| compound | system | method | elevation of F relative to its starting height at an elapsed time of 47.51 fs [Å] | elevation of F relative to its starting height at an elapsed time of 54.99 fs [Å] |
|---|---|---|---|---|
| AlN(0001), with NH2 on three in four of the top Al atoms and NH3 on the rest, then modified (NH2 replaced by F: 1.0 per nm²) | recoil ejection of F from the surface, single trajectory, F bonded to 1 surface Al atom and 0.80 Å lower than the highest atom, given 9.106 eV of kinetic energy along the outward normal, 1.00 nm² supercell, T = 0 K | r2SCAN molecular dynamics | 3.58 | 4.02 |